First-principles data

When the N adatom on acetylacetonate-covered Ir(111) (3.1 ligands nm⁻²) (1.61 nm² cell, acac: acetylacetonate) is calculated with RPBE//rev-vdW-DF2 (remark: the same calculation in rev-vdW-DF2 missed its lab check on clean surfaces; the layer rearranges into a lower form than its reference; the search may have missed a lower arrangement of the layer; the clean surface's cell may differ in width), the adsorption energy difference from the bare surface (positive if weaker) is 0.37 eV.
When the aqueous cleavage of the Si-Si bond of SiH-Si at a corner of a ten-atom cage cut from silicon and capped with H, as on a (111) face (a cluster model of silicon) by HF2⁻ with NH4⁺ (3 further explicit waters, etchant at 1 mol/L, its parts already together, associative path) is calculated with LC-ωPBE-D3(BJ)/SMD//B3LYP-D4 (remark: this method missed its lab check; rough, as its top isn't a saddle), the Gibbs free energy of activation ΔG‡ at 25 °C for the greatest climb from the reactants or any previously reached minimum is 140.8 kJ mol⁻¹ and the log10 of the reaction rate per bond in 1/s from the Eyring equation at 25 °C with the preassociated etchant complex at 1 M is -11.9.
We ran PBEsol on the band of the Si-O stretch of OH bonded to Hf and Si (mixed with the torsion of OH bonded to Si; 2 modes per cell) at the reacting site before the step Hf-O-H* + HfCl4 → Hf-O-HfCl3* + HCl (earlier: HfCl4 binds at O-H and loses Cl as HCl, then H2O replaces the grafted group's Cl with OH, releasing HCl (three times)) on α-cristobalite SiO₂(101) slab bearing 4.9 single silanols (≡Si-OH) per square nanometer of surface (1.6 nm² per periodic cell) (remark: such values missed their lab check in r2SCAN+rVV10) and found that its harmonic band position averaged over modes with intensities as weights is 839 cm-1.
We ran r2SCAN on ZrN [Fm-3m] (in tension along [111], other stresses relaxed) (remark: not checked against measurements; approximate; only a few wavevectors were tested) and found that its critical true stress σc (phonon instability occurs first) is 58.8 GPa and its nominal tensile strain at the onset of instability is 19.0 %.
When an O atom (bonded to 3 Ga; 3.13 Å from the defect) at an O vacancy holding one H (charge -1; as H on metal; the missing O was bonded to 3 Ga; nearest metals Ga at 1.4 Å, Ga at 1.5 Å, Ga at 2.6 Å, Ga at 2.8 Å and Ga at 3.4 Å) in amorphous Ga2O3 is calculated with LAK on r2SCAN geometries (remark: such values missed their lab check; a learned potential made the glass; the structure isn't a minimum in HSE06; metals trap two of the electrons), the C_Q (e²qQ/h) of ¹⁷O is 4.57 MHz.
When an In atom (neighbours O at 2.13, 2.16, 2.19, 2.22, 2.25 and 2.37 Å; nearest metal In at 3.26 Å; 2.53 Å from the defect) at interstitial H (charge +1; as a hydroxyl; nearest metals In at 2.5 Å, In at 2.7 Å, In at 2.7 Å, In at 2.8 Å and In at 2.9 Å) in amorphous InGaO_x (In/Ga = 2/1) is calculated with r2SCAN ΔSCF (remark: not checked against measurements; a learned potential made the glass; without the cell's charged background, about 0.2 eV higher per unit of positive charge), the In 3d XPS binding energy shift vs. the mean over In atoms in the defect-free film is 0.51 eV.
We ran r2SCAN on an O atom (bonded to 3 In and 1 Ga; 3.66 Å from the defect) at an O vacancy holding one H (charge -1; as H on metal; the missing O was bonded to 3 In and 1 Ga; nearest metals In at 1.6 Å, Ga at 1.7 Å, In at 2.4 Å, In at 2.4 Å and Ga at 3.6 Å) in amorphous InGaO_x (In/Ga = 1/1) (remark: not checked against measurements; a learned potential made the glass; metals trap two of the electrons, and in HSE06 such forms are almost never as stable as charge +1; without the cell's charged background, about 0.2 eV higher per unit of positive charge; with the core hole its sign may differ) and found that its initial-state ΔBE(O 1s) vs. the O mean in the defect-free film is -0.03 eV and its initial-state O 1s core-level binding energy shift relative to the same atom in the defect-free structure is -0.07 eV.
When an In atom (bonded to 4 O; to 6 O without the defect; 2.69 Å from the defect) at an O vacancy (charge 0; the missing O was bonded to 2 In, 1 Ga and 1 Zn; nearest metals In at 1.7 Å, Ga at 1.8 Å, In at 2.7 Å, Zn at 2.7 Å and Ga at 3.6 Å) in amorphous In-Ga-Zn oxide (In:Ga:Zn = 3:1:2) is calculated with LAK on r2SCAN geometries (remark: such values missed their lab check, which had only other elements; a learned potential made the glass), the ¹¹⁵In quadrupolar coupling constant C_Q is -316 MHz.